Calculated properties

formula & space group & system & method & remark & result \\
\hline
t-platinum dibismuthide & - & - & r²SCAN+rVV10 & - & Pt-site Vzz 1.78 ×10²¹ V/m²; Pt-site field-gradient asymmetry parameter 0.73 \\
In2Te2Se & Cc & - & r²SCAN+rVV10 & - & Se a-axis RMS displacement at 298 K 0.144 Å; rms displacement of Se along the b axis at 298 K 0.148 Å; square root of the c-axis mean-square displacement (MSD) of Se at 298 K 0.181 Å \\
Sr2IrCuN & P4/mmm & - & r2SCAN & - & Ir-site Vzz -55.8 ×10²¹ V/m²; Ir-site field-gradient asymmetry parameter 0.00 \\
Ba2Sr3Mg2 & Cmmm & - & r2SCAN & - & Ba 5d projected DOS at the Fermi level (states/eV per Ba atom) 0.79; Sr 4d projected DOS at the Fermi level (states/eV per Sr atom) 0.70 \\
ordered Ba0.5Sr0.5O & R-3m & strontium self-interstitial (Sr_i), in the growth environment that most promotes this defect & r²SCAN with HSE06 band edges & further charges may be stable & E_form at the VBM (q = +2) -2.69 eV; E_form at the VBM (q = +1) 1.28 eV \\
Cu2CdGeTe2S2 & C2 & - & r2SCAN & - & Cu a-axis RMS displacement at 298 K 0.131 Å; rms displacement of Cu along the b axis at 298 K 0.131 Å; square root of the c-axis mean-square displacement (MSD) of Cu at 298 K 0.132 Å; Cd a-axis RMS displacement at 298 K 0.131 Å; rms displacement of Cd along the b axis at 298 K 0.124 Å; square root of the c-axis mean-square displacement (MSD) of Cd at 298 K 0.123 Å \\
CuNbO3 & P2_1/c & copper self-interstitial (Cu_i), in the growth environment that most promotes this defect & r²SCAN with HSE06 band edges & - & E_form at the VBM (q = +2) 0.19 eV \\
Hf2Co2Ir & P4/mbm & - & r2SCAN & - & Ir-site Vzz 21.0 ×10²¹ V/m²; Ir-site field-gradient asymmetry parameter 0.00; magnitude of the Ir quadrupole coupling constant 414 MHz; highest ν_NQR(Ir) 207 MHz \\